DFT results

otherwise H-saturated Si(001)(2×1) containing rebonded SB steps, reaction SiH3CH3(g) → SiH2CH3* + H* (dissociative adsorption) at the two atoms of the upper terrace's last dimer (bare Si and bare Si), 4.73 nm² cell; transition-state theory on HSE06-D3(BJ)//r2SCAN+rVV10 with a CCSD(T) cluster correction (remark: r2SCAN+rVV10 missed its lab check on barriers); log10 of the rate of crossing the barrier in s⁻¹ (from the gas at 1 Torr, per free site, 400 °C): 0.7; log10 of the rate of crossing the barrier in s⁻¹ (from the gas at 1 Torr, per free site, 600 °C): 1.0; log10 of the rate of crossing the barrier in s⁻¹ (from the gas at 1 Torr, per free site, 800 °C): 1.2; log10 of the rate of crossing the barrier in s⁻¹ (from the gas at 1 Torr, per free site, 1000 °C): 1.3; log10 of the rate constant of crossing the barrier in s⁻¹ (from the adsorbed state, 400 °C): 10.1
α-cristobalite SiO2(101) surface with 4.9 single silanols/nm², etch step (*O)3Si(OH) + H2O(g) → (*O)2Si(OH)2 + *OH (H2O breaking the Si-O back bond, with a neighbouring group of the surface as the proton's relay), 1.63 nm² cell; transition-state theory on HSE06-D3(BJ)//r2SCAN+rVV10 with a CCSD(T) cluster correction (remark: r2SCAN+rVV10 missed its lab check on barriers; a higher saddle may lie on the way; a lower path may exist); log10 of the rate of crossing the barrier in s⁻¹ (from the gas at 1 Torr, per free site, 25 °C): -30.7; log10 of the rate of crossing the barrier in s⁻¹ (from the gas at 1 Torr, per free site, 250 °C): -17.0; log10 of the rate of crossing the barrier in s⁻¹ (from the gas at 1 Torr, per free site, 600 °C): -9.7; log10 of the rate constant of crossing the barrier in s⁻¹ (from the adsorbed state, 25 °C): -30.2; log10 of the rate constant of crossing the barrier in s⁻¹ (from the adsorbed state, 250 °C): -12.2; log10 of the rate constant of crossing the barrier in s⁻¹ (from the adsorbed state, 600 °C): -2.6
H-terminated Si(110) except at the reaction site, reaction C2H2(g) → C2H2* (addition to dangling bonds; one C atom bonds to each site) at two top atoms that surface each other across a trough (bare Ge and bare Ge), 1.25 nm² cell; transition-state theory on HSE06-D3(BJ)//r2SCAN+rVV10 (remark: r2SCAN+rVV10 missed its lab check on barriers; a lower path may exist); log10 of the rate of crossing the barrier in s⁻¹ (from the gas at 1 Torr, per free site, 400 °C): 4.6; log10 of the rate of crossing the barrier in s⁻¹ (from the gas at 1 Torr, per free site, 600 °C): 4.5; log10 of the rate of crossing the barrier in s⁻¹ (from the gas at 1 Torr, per free site, 800 °C): 4.6; log10 of the rate of crossing the barrier in s⁻¹ (from the gas at 1 Torr, per free site, 1000 °C): 4.6; log10 of the rate constant of crossing the barrier in s⁻¹ (from the adsorbed state, 400 °C): 11.2
NH2/NH-terminated β-Si3N4(0001) (6.0 NH2/nm², 6.0 NH/nm²), etch step (*N)2(*NH)GeF + H2O(g) → (*N)2GeF(OH)···*NH2 (H2O adding across the Ge-N back bond (to *NH); Ge in place of the reacting Si atom), 1.50 nm² cell; transition-state theory on r2SCAN+rVV10 (remark: this method missed its lab check on barriers); log10 of the rate of crossing the barrier in s⁻¹ (from the gas at 1 Torr, per free site, 25 °C): -11.2; log10 of the rate of crossing the barrier in s⁻¹ (from the gas at 1 Torr, per free site, 250 °C): -5.8; log10 of the rate of crossing the barrier in s⁻¹ (from the gas at 1 Torr, per free site, 600 °C): -2.7; log10 of the rate constant of crossing the barrier in s⁻¹ (from the adsorbed state, 25 °C): -8.9; log10 of the rate constant of crossing the barrier in s⁻¹ (from the adsorbed state, 250 °C): -0.4; log10 of the rate constant of crossing the barrier in s⁻¹ (from the adsorbed state, 600 °C): 4.1